Calculated properties

[DD-r2SCANH] C5H8Cl8V2O5 (P2_1/c), on the lattice of C5H8Cl8Nb2O5: calculated band gap = 3.21 eV
[hybrid DFT (HSE06)] cobalt(II) telluride (I-4m2): calculated band gap = 0.00 eV
[DFT (PBEsol)] V3In2 (R-3m), at 2 GPa: calculated band gap = 0.00 eV
[OFR2] CaCoSb2 (P4/nmm), at 6 GPa: calculated band gap = 0.00 eV
[hybrid DFT (HSE06)] BaBiSe2F (P4/nmm), +1% uniaxial strain along [110]: calculated band gap = 1.10 eV
[hybrid DFT (HSE06)] DyFe3B2 (P6/mmm), +6.75% shear strain between [11-20] and [0001]: calculated band gap = 0.00 eV
[hybrid DFT (HSE06)] Pd3InSn2 (P-6m2), at 4 GPa: calculated band gap = 0.00 eV
[hybrid DFT (HSE06)] Ca3N2 (P-3m1): calculated band gap = 2.74 eV; vs observed: Ca3N2 (α, anti-bixbyite, Ia-3): band gap = 1.55 eV
[mBEEF] Ga2TeSe2 (P1), +2.4% biaxial strain in the (001) plane: calculated band gap = 1.58 eV
[DFT (LDA)] SnCd3Se4 (I4/mmm), on the lattice of SnGe3Se4: calculated band gap = 0.00 eV
[HISS] Lu2Co3NiSi4 (C222): calculated band gap = 0.00 eV
[BLYP] ilmenite-type CuVO3 (R-3): calculated band gap = 0.74 eV